Formula, Symmetry, System, Theory, Mean nearest-neighbour (NN) spacing [angstrom], Slab thickness between the outermost nuclei [angstrom], Shortest interatomic distance d_min [angstrom]
Sc5PSe4, I4/m, "(100) surface, 12.8 Å film", r²SCAN, 2.602, 12.39, 2.530
Ta7Mo, I4/mmm, "(100) surface, 11.5 Å film", r²SCAN, 2.759, 9.249, 2.712